Simulation summary

Rh-Pt compound Rh₅Pt₄ [I4/mmm, no. 139]
functional: the Boltzmann equation for a metal (r2SCAN, scaled by Ziman's formula, with PBEsol's spin-orbit correction)
electrical resistivity due to phonon scattering at 77 K in the Ziman approximation, using r2SCAN with any correction for spin-orbit interaction: 2.60 μΩ cm

tantalum iron phosphide (TaFeP) [Pnma, no. 62]
functional: the Boltzmann equation for a metal (r2SCAN, scaled by Ziman's formula, with PBEsol's spin-orbit correction)
electrical resistivity due to phonon scattering at 77 K in the Ziman approximation, using r2SCAN with any correction for spin-orbit interaction: 5.51 μΩ cm

TaAl2 [Pnma]
functional: the Boltzmann equation for a metal (r2SCAN, scaled by Ziman's formula, with PBEsol's spin-orbit correction)
electrical resistivity due to phonon scattering at 77 K in the Ziman approximation, using r2SCAN with any correction for spin-orbit interaction: 3.89 μΩ cm

NaAuGe [Imm2]
functional: the Boltzmann equation for a metal (r2SCAN, scaled by Ziman's formula, with PBEsol's spin-orbit correction)
electrical resistivity due to phonon scattering at 77 K in the Ziman approximation, using r2SCAN with any correction for spin-orbit interaction: 3.89 μΩ cm

tantalum nitride (Ta₂N) [P-3m1, no. 164]
functional: the Boltzmann equation for a metal (r2SCAN, scaled by Ziman's formula, with PBEsol's spin-orbit correction)
electrical resistivity due to phonon scattering at 77 K in the Ziman approximation, using r2SCAN with any correction for spin-orbit interaction: 2.87 μΩ cm

Zr₂SbO₂ [I4/mmm, no. 139]
functional: the Boltzmann equation for a metal (r2SCAN, scaled by Ziman's formula, with PBEsol's spin-orbit correction)
electrical resistivity due to phonon scattering at 77 K in the Ziman approximation, using r2SCAN with any correction for spin-orbit interaction: 5.39 μΩ cm

barium tantalum oxide (BaTa₇O₉) [P4/mmm, no. 123]
functional: the Boltzmann equation for a metal (r2SCAN, scaled by Ziman's formula, with PBEsol's spin-orbit correction)
electrical resistivity due to phonon scattering at 77 K in the Ziman approximation, using r2SCAN with any correction for spin-orbit interaction: 5.02 μΩ cm

Th4N [Pm-3m]
functional: the Boltzmann equation for a metal (r2SCAN, scaled by Ziman's formula, with PBEsol's spin-orbit correction)
electrical resistivity due to phonon scattering at 77 K in the Ziman approximation, using r2SCAN with any correction for spin-orbit interaction: 5.60 μΩ cm

tin telluride (Sn₅Te₆) [C2/m, no. 12]
functional: the Boltzmann equation for a metal (r2SCAN, scaled by Ziman's formula, with PBEsol's spin-orbit correction)
electrical resistivity due to phonon scattering at 77 K in the Ziman approximation, using r2SCAN with any correction for spin-orbit interaction: 32.16 μΩ cm

sodium iridium phosphide (NaIrP) [P4/nmm, no. 129]
functional: the Boltzmann equation for a metal (r2SCAN, scaled by Ziman's formula, with PBEsol's spin-orbit correction)
electrical resistivity due to phonon scattering at 77 K in the Ziman approximation, using r2SCAN with any correction for spin-orbit interaction: 17.86 μΩ cm

tantalum molybdenum carbide (TaMoC) [C2/m, no. 12]
functional: the Boltzmann equation for a metal (r2SCAN, scaled by Ziman's formula, with PBEsol's spin-orbit correction)
electrical resistivity due to phonon scattering at 77 K in the Ziman approximation, using r2SCAN with any correction for spin-orbit interaction: 2.07 μΩ cm

ZrPt8 [I4/mmm]
functional: the Boltzmann equation for a metal (r2SCAN, scaled by Ziman's formula, with PBEsol's spin-orbit correction)
electrical resistivity due to phonon scattering at 77 K in the Ziman approximation, using r2SCAN with any correction for spin-orbit interaction: 3.59 μΩ cm